We ran B2GP-PLYP-D3(BJ)//ωB97X-D3(BJ) on gaseous ClF4 (name: chlorine tetrafluoride) (remark: not checked against measurements) and found that its vertical ionization energy is 12.75 eV, its adiabatic ionization energy is 11.17 eV, its vertical electron affinity is 3.96 eV, its adiabatic electron affinity is 5.54 eV and its anion vertical detachment energy is 6.62 eV.
We ran B2GP-PLYP-D3(BJ)//ωB97X-D3(BJ) on gaseous SeMe(NHMe) (name: methyl(methylamido)selenium) (remark: not checked against measurements) and found that its vertical ionization energy is 8.45 eV and its adiabatic ionization energy is 7.46 eV.